DFT results

When an O-on-Si substitution in B20 RuSi is calculated with r2SCAN meta-GGA, the Q_Bader(O), q = 0 is -0.87 e.